Simulation summary

Calculations on tetragonal Rh3Ti2Y (P4/mmm, #123) (keeping the YHf2Rh3 lattice) with WC (remark: doubtful) yield a DOS near EF (about ±0.2 eV) of 0.849 states/eV per atom.
With optB86b-vdW, we obtain for tetragonal Pd2W (I4/mmm, #139) a calculated band gap Eg of 0.00 eV.
Calculations on triclinic GeC2N2S2 (P-1, #2) with DFT-LDA yield an effective mass of electrons of 0.91 m_0.
With GGA-PBEsol, we obtain for tetragonal ordered Mg0.4Cd0.4Zn0.2Te (I-4m2, #119) a bulk modulus B0 of 41 GPa.
With rVV10, we obtain for O1-NiO2 (+3.6% shear, axes [1-100] and [0001]) (remark: doubtful: it relaxed to a cell whose proportions differ from the given one's by over 8%) a calculated smallest direct gap of 0.905 eV.
Calculations on rhombohedral SnMgBr6 (R-3, #148) (-1.5% isotropic strain within the (0001) plane) with EV93 yield a direction-averaged optical dielectric constant of 4.457 and an isotropically averaged refractive index n(λ → ∞) of 2.111.
With DFT-LDA, we obtain for trigonal Ag2MgTe2 (P-3m1, #164) a lowest q = 0 optical phonon frequency ν_opt (minus sign if imaginary) of 69.20 cm^-1.
With optB88-vdW, we obtain for orthorhombic WNb2CN2 (Amm2, #38) a DOS near EF (about ±0.2 eV) of 0.181 states/eV per atom.
Calculations on tetragonal Ag3NaBr3I (P4/mmm, #123) with PET-OMAD-S (machine-learned potential) yield a θD from elastic constants of 155.6 K.
Calculations on trigonal Mo2Ge (P-3m1, #164) with HSE03 yield a calculated band gap Eg of 0.00 eV.
With GGA-PBEsol, we obtain for trigonal Al3P2As (P3m1, #156) (uniaxial strain ε = -0.75% along [1-100]) (remark: without LO-TO splitting) a highest phonon wavenumber at q = 0 (without LO–TO splitting) of 435 cm^-1.
Calculations on orthorhombic ZnCu2SiS4 (Pmn21, #31) (+0.75% isotropic strain within the (001) plane) with r²SCAN yield a lowest q = 0 optical phonon frequency ν_opt (minus sign if imaginary) of 65.39 cm^-1, a direction-averaged optical dielectric constant of 6.674 and an isotropically averaged refractive index n(λ → ∞) of 2.583.
With GGA-PBEsol, we obtain for trigonal CaSrNCl (P-3m1, #164) (remark: doubtful) a harmonic mean of the directional hole effective masses of 4.012 m_0.
Calculations on monoclinic Ga2BAlN3P (Pm, #6) with HSE yield a transverse acoustic velocity vT in polycrystalline form of 5.035 km s⁻¹ and a θD from elastic constants of 738.7 K.
Calculations on rhombohedral AlAgF6 (R-3, #148) with SevenNet-0 (machine-learned potential) (remark: without LO-TO splitting) yield a highest phonon wavenumber at q = 0 (without LO–TO splitting) of 566 cm^-1.
With r2SCAN+D3(BJ)-ATM, we obtain for tetragonal NbLaCa2O6 (I4/m, #87) a highest phonon frequency at q = 0 for the cell used in the calculation of 813.1 cm^-1.